We ran rev-vdW-DF2 on Al(CH3CH(CH2)CH3)2(CH3) adsorbed on Al-terminated D023-ZrAl3(110) (remark: some starts fell apart, so it may be short-lived) and found that its shortest Al-Al bond length at the adsorbate/surface interface is 2.63 Å, its nearest-neighbour Al_ads–Zr_surf distance is 3.06 Å, its nearest-neighbour C_ads–Al_surf distance is 2.16 Å, its length of the longest Al-C bond within the adsorbed species is 2.26 Å and its longest carbon-carbon bond length in the adsorbate is 1.54 Å.